At the PET-MAD-S 1.6 (machine-learned potential) level, L12 Ag3In (remark: without LO-TO splitting) shows a highest-frequency Γ mode without LO–TO splitting of 145 1/cm.
According to PET-MAD-S 1.6 (machine-learned potential), Al2NP (space group R3m) (remark: without LO-TO splitting) has a highest-frequency Γ mode without LO–TO splitting of 674 1/cm.
At the GGA-PBEsol level, ordered SrZr0.5Hf0.5O3 (space group I4/m) shows a volume per atom of 13.6 Å3/atom.
According to PET-MAD-S 1.6 (machine-learned potential), TaVSe5 (space group Cmmm) has a lowest q = 0 optical phonon frequency ν_opt (minus sign if imaginary) of -128.4 1/cm.
At the PBE+U level, intermetallic Gd2Ag2Pb (space group P4/mbm) shows a lattice parameter along the a axis of 8.222 Å and a length of lattice vector c of 3.787 Å.
According to GGA-PBE, ordered In0.25Ga0.25Al0.5N (space group Cm) (under biaxial strain of +1% in the (001) plane) has a computed energy band gap of 1.54 eV.
According to HSE06@PBE, aluminum thiophosphate (space group P-42c) (+3% equibiaxial strain in (001), other strain components zero) has a computed energy band gap of 3.67 eV.
At the DFT-LDA level, ordered InAs0.5Sb0.5 (space group P-4m2) shows a bulk elastic modulus of 52 GPa.